Simulation summary

crystal	space group	case	functional	remark	result
eta2-AlCu	C2/m, monoclinic	Hg$_\text{Al}$ center (next to 3 Al and 8 Cu), Hg doping level: 20%	mBEEF	-	density of states within about 0.4 eV of the Fermi level 0.231 states/eV per atom
Al1 Ga3 In2 P4 Sb2	Cm, monoclinic	-	DFT (r2SCAN)	-	energy of mixing from In5AlP4Sb2 and Ga5AlP4Sb2 in the Cm structure 12.41 meV/atom
A15 Mo$_{3}$Pt	-	Zn$_\text{Pt}$ center, substitution level 1/8	DFT (r2SCAN)	-	lattice constant a 4.978 Å; mean distance from the doped site to its 12 nearest neighbours 2.753 Å; change in volume per atom -0.397 %
Hf1 Pd4 Pt3	Immm, orthorhombic	(010) slab, 9.9 Å thick	rev-vdW-DF2	doubtful: it includes the strain energy of another functional's geometry	surface energy 2.21 J/m2
In2 S2 Te1	I4$_{1}$md, tetragonal	Sb$_\text{S}$ center, substitution level 1/12	DSH	-	theoretical widest gap near the Fermi level 1.380 eV; theoretical gap between filled and empty levels 0.000 eV; net spin moment of the cell 1 μB; largest spin moment on one atom 0.259 μB
ordered SnTe$_{0.25}$S$_{1.75}$	P3m1, trigonal	-	HSE06+D3	-	volume 24.9 Å³/atom
Ca5 Hg3	Fmmm, orthorhombic	In$_\text{Hg}$ center (9-fold site), substitution level 1/12	DFT-PBEsol	-	substitution energy 0.40 eV
Cu3 Ga2 Sc1	P6$_{3}$/mmc, hexagonal	(10$\bar{1}$0) slab, 7.2 Å thick	DFT (LDA)	-	work function 4.62 eV
Cl6 Rb2 Re1	Fm$\bar{3}$m, cubic	(111) slab, 5.7 Å thick	hybrid DFT (HSE06)	not the ground state	electron affinity 3.44 eV
Al1 Ir8	I4/mmm, tetragonal	-	DFT-PBEsol	-	formation energy -0.11 eV/atom
Sc2HfIn3	P4/mmm	(101) surface, 12.2 Å film	DFT (r2SCAN)	-	mean distance to the nearest neighbour 3.055 Å; distance between the film's outermost nuclei 11.17 Å; shortest distance between two atoms 2.993 Å
Ni2 Pd1 Ti3	P4/mmm, tetragonal	(110) slab, 7.9 Å thick	rMS-RPBEl	-	work function 3.89 eV
Li2 O3 Ta1	Fddd, orthorhombic	-	DFT (r2SCAN)	-	lattice constant a 6.142 Å; lattice constant b 8.515 Å; lattice constant c 17.51 Å
Br3 I1 Li1 Mn1 Na1	P1, triclinic	-	DFT (r2SCAN)	-	density 3.223 g/cm³; mean distance to the nearest neighbour 2.590 Å; lattice constant a 6.613 Å; lattice constant b 6.711 Å; lattice constant c 6.975 Å; mean distance from I to its 3 nearest neighbours 2.917 Å
Y3Ni6Al2	Im-3m	Zn substituting for Al, 1 in 8	DFT (r2SCAN)	-	substitution energy 0.57 eV
N3 Ta2 W1	P3, trigonal	neutral V$_\text{N}$ center, vs. pure elements, 36 atoms/cell	DFT (r2SCAN)	doubtful	formation energy 1.55 eV